PBEsol on HSE06 geometries predicts that a pair made of a F-for-N substitution and a Mn-for-Ga substitution in alpha-gallium(III) nitride (charge +1, spin 5/2, about Cs symmetry, nucleus: Mn with 3 N at 2.02 to 2.03 Å and 1 F at 2.29 Å, part of the defect and with the most spin) (remark: transition-metal guests' couplings missed their lab check; the orbital term is left out, and may be large) has an A$_{iso}$(⁵⁵Mn) of -28.8 MHz and an axial hyperfine constant b(⁵⁵Mn) (A∥ = A$_{iso}$ + 2b) of -3.62 MHz.